At the optB88-vdW level, cuprite Cu₂O (uniaxial [111] strain of +1.5%) shows a calculated smallest direct gap of 0.488 eV. Experiment gives unstrained Cu2O (Pn-3m) a band gap of 2.17 eV.
According to r2SCAN, tetragonal AuCu₂SbS₄ in I-42m (uniaxial strain ∥ [001]: +2%, transverse dimensions constant) (remark: without LO-TO splitting) has a highest zone-center phonon of 308 cm-1.
At the PBEsol level, Ga2Al3As4P in R3m shows a lowest optical phonon at the zone centre (negative if imaginary) of 48.74 cm⁻¹.
According to PET-MAD-S 1.6+D3(BJ) (machine-learned potential), orthorhombic In₂GaAl₂N₅ in Imm2 has a bulk modulus of 181 GPa.